Calculated properties

optB88-vdW on rev-vdW-DF2 geometries predicts that an ordered monolayer of the phosphonic acid C6H7O3P (R-PO(OH)2 → RPO3* + H2, R = phenyl) on bare Au(111) (3.43 molecules per nm², 1 per cell) (remark: not checked against measurements; noisy by about 0.05 eV; without the herringbone reconstruction) has a work function of the uncoated surface of 5.49 eV.
optB88-vdW on rev-vdW-DF2 geometries predicts that an ordered monolayer of the thiol C11H25NS (R-SH → RS* + ½ H2, R = 11-aminoundecyl) on uncoated RuAl(110) substrate (surface density 3.99 molecules per nm², 1 in each cell) (remark: not checked against measurements; r2SCAN+rVV10's magnetism here may be an artefact; noisy by about 0.05 eV) has a work function of the uncoated surface of 4.92 eV.